DFT results

CuAl2 (θ phase) (211) twin boundary with In on Al sites (one solute per 0.74 nm² of boundary area) was studied in RPBE (remark: not checked against measurements), where its segregation energy at the most stable site, relative to a substitutional site in bulk CuAl2 (negative = favorable segregation) equals -0.18 eV.